According to DFT-r2SCAN, ordered GeS0.2Se0.2Te0.6 (Cm) (remark: without LO-TO splitting) has a top zone-centre optical mode of 254 cm-1.